{"compound": "Sc3SrAs3", "space_group": "P4/mmm", "method": "r2SCAN", "formation energy [eV/atom]": -1.32}
{"compound": "Sn3TiO5", "space_group": "C2/m", "method": "r2SCAN+rVV10", "mass density [g/cm3]": 5.45, "formation energy with respect to competing phases [meV/atom]": 121, "cohesive energy [eV/atom]": 5.27}
{"compound": "Ga2LaP3", "space_group": "P3m1", "method": "r2SCAN+rVV10", "largest local moment [μB]": 0.28, "μ_0M_s [T]": 0.00, "absolute value of the spin polarization at EF [%]": 21, "magnetic energy difference ΔE = E_other − EFM (lowest-energy other order) [meV per magnetic atom]": 28}
{"compound": "Ge3N4", "space_group": "I-43d", "method": "HSE06", "calculated smallest direct gap [eV]": 3.46, "calculated band gap in the presence of spin-orbit coupling [eV]": 3.42}
{"compound": "Ga2C", "space_group": "P-1", "method": "r2SCAN", "mass density [g/cm3]": 5.77, "formation energy with respect to competing phases [meV/atom]": 127, "cohesive energy [eV/atom]": 4.30, "density of states at the Fermi level [per eV per atom]": 0.12}
{"compound": "KBa2Be2BC6O18", "space_group": "C2", "method": "HSE06", "elastic modulus E at the HSE06 level [GPa]": 53, "shear modulus G [GPa]": 21, "incompressibility [GPa]": 38, "minimum shear modulus [GPa]": 7.8, "relative contribution of the least compressible direction to the bulk compressibility [%]": -17.3}
{"compound": "GaCo3Zr3Si2", "space_group": "Pnma", "system": "(101) facet", "method": "r2SCAN", "electron work function [eV]": 3.56}
{"compound": "AlRu2Mn2Zr7O2", "space_group": "Imm2", "method": "r2SCAN", "formation energy [eV/atom]": -1.13}
{"compound": "Sr2InO3I", "space_group": "P4/nmm", "system": "(001) surface", "method": "r2SCAN+rVV10", "valence band maximum below the vacuum level [eV]": 6.69}
{"compound": "GaCr8Mg2LiC4", "space_group": "Ama2", "method": "r2SCAN", "B0 [GPa]": 107}
{"compound": "lithium diarsenate (Li4As2O7)", "space_group": "P-1", "method": "r2SCAN", "mass density [g/cm3]": 3.17, "formation energy with respect to competing phases [meV/atom]": 12, "cohesive energy [eV/atom]": 4.36}
{"compound": "Zn3K2Po4", "space_group": "P42/mcm", "system": "non-spin-polarized", "method": "r2SCAN", "mean atomic volume [Å3/atom]": 33.7}
{"compound": "AuCdS2", "space_group": "Cmmm", "method": "r2SCAN", "mean atomic volume [Å3/atom]": 20.2}
{"compound": "MnAl3Ge", "space_group": "Cmcm", "method": "r2SCAN", "mass density [g/cm3]": 4.36, "formation energy with respect to competing phases [meV/atom]": 119, "cohesive energy [eV/atom]": 3.64, "density of states at the Fermi level [per eV per atom]": 0.43}
{"compound": "sodium nickel orthophosphate (NaNiPO4)", "space_group": "Fdd2", "method": "r2SCAN+U", "maximal altermagnetic spin-splitting energy [eV]": 0.33, "average AM spin splitting [eV]": 0.042, "energy of the lowest non-altermagnetic order relative to the lowest altermagnetic order [meV per magnetic atom]": 0.4}
{"compound": "Zr3Se7", "space_group": "C2/m", "method": "r2SCAN+rVV10", "magnetization M [μB per atom]": 0.00}
{"compound": "CdAlGeAs3", "space_group": "I-4", "method": "r2SCAN+rVV10", "mean atomic volume [Å3/atom]": 24.1}
{"compound": "Cr2SiO4", "space_group": "Fddd", "method": "r2SCANh", "calculated energy band gap [eV]": 3.54}
{"compound": "Li3In3Sn5", "space_group": "P-42m", "method": "r2SCAN+rVV10", "mass density [g/cm3]": 5.37, "formation energy with respect to competing phases [meV/atom]": 27, "cohesive energy [eV/atom]": 2.93, "density of states at the Fermi level [per eV per atom]": 0.06}
{"compound": "AlMn3Ti2", "space_group": "P63/mmc", "system": "(11-23) facet", "method": "r2SCAN", "surface energy [J m⁻²]": 2.13}
{"compound": "Ti2O7S", "space_group": "C2/m", "method": "r2SCAN+rVV10", "mean atomic volume [Å3/atom]": 13.3}
{"compound": "ScMnMg3N4", "space_group": "Cm", "method": "r2SCAN", "largest local moment [μB]": 3.25, "μ_0M_s [T]": 0.00, "magnetic energy difference ΔE = E_other − EFM (lowest-energy other order) [meV per magnetic atom]": -35}
{"compound": "chromium thiobromide (CrSBr)", "space_group": "Pmmn", "method": "r2SCAN+rVV10", "formation energy [eV/atom]": -1.07}
{"compound": "ScFe3O6", "space_group": "C2/c", "method": "r2SCAN+U", "mean atomic volume [Å3/atom]": 11.3}